First-principles data

Formula & Method & Remark & Result \\
\hline
HoTl(110) [Pm-3m]/NbAs(103) [I4$_{1}$md] junction & r2SCAN+rVV10 & - & separation work 2.15 J/m2; minimum atom–atom distance between film and substrate 2.72 Å; work function of HoTl minus that of NbAs -1.13 eV \\
Ag$_{2}$SiS$_{3}$(10-1) [P2$_{1}$/c] on an Al$_{5}$C$_{3}$N(0001) [P6$_{3}$/mmc] substrate & r2SCAN+rVV10 with HSE06 band edges & - & ΔE$_{v}$ (Ag$_{2}$SiS$_{3}$ relative to Al$_{5}$C$_{3}$N) -1.48 eV; ΔE$_{c}$ (Ag$_{2}$SiS$_{3}$ relative to Al$_{5}$C$_{3}$N) -1.27 eV \\
NdHg(111) [Pm-3m]/ZrS$_{2}$(0001) [P-3m1] junction & r2SCAN+rVV10 & this method failed a lab check: work of separation & separation work 1.75 J/m2 \\
F-43m CdS(100) on P-4m2 InGaAs2(001) [zincblende (100)], fit 4 & r2SCAN+rVV10 & not checked against measurements & ΔE$_{v}$ (CdS relative to InGaAs$_{2}$) -0.99 eV; ΔE$_{c}$ (CdS relative to InGaAs$_{2}$) 0.29 eV \\
Pnma GeSe(001) on P-4m2 Si3Ge(112) [diamond structure (110)] & r2SCAN+rVV10 & - & separation work 1.26 J/m2; minimum atom–atom distance between film and substrate 2.34 Å; dipole potential step across the interface -0.61 eV \\
Rh(001) on AlPO4(10−12) (berlinite structure) & r2SCAN+rVV10 & - & interfacial spacing d 1.79 Å \\
C2/c Bi2Se3O10(100) on Pnma BiCuS2(100) & r2SCAN+rVV10 & - & separation work 0.33 J/m2; minimum atom–atom distance between film and substrate 2.32 Å; dipole potential step across the interface 1.00 eV \\
Yb$_{3}$Si$_{5}$/AlN(0001) stack & r²SCAN & - & areal energy density of the interface 1.30 J/m2 \\